First-principles data

Task: estimate the PBEsol on r²SCAN+rVV10 geometries result for a free-standing (111) slab of monoclinic (P21/c) Hf₀.₅Zr₀.₅O₂ with 6 cation layers (Hf and Zr in alternate planes, bare, doped with 2 N for O and 1 O vacancy per 49 Å² cell, dopants in the second cation layer) (remark: the same calculation in r2SCAN+rVV10 missed its lab check; includes a lasting rearrangement of the host).
Answer: segregation energy relative to dopants at the film center (negative when segregation is favored) -0.365 eV per N

Q: What does PBEsol on r²SCAN+rVV10 geometries give for an unsupported (111) nanosheet comprising 6 cationic layers of orthorhombic Pca21-HfO₂ (polar axis c, with 1 × (OH⁻ added on the positive face and H⁺ added on the negative face), doped with 2 N for O and 1 O vacancy per 45 Å² cell, dopants in the outermost cation layer at the polarization's negative face) (remark: the same calculation in r2SCAN+rVV10 missed its lab check; includes a lasting rearrangement of the host; the doped film is only metastable with the dopants in the middle)?
A: The segregation energy relative to dopants at the film center (negative when segregation is favored) is -0.682 eV per N.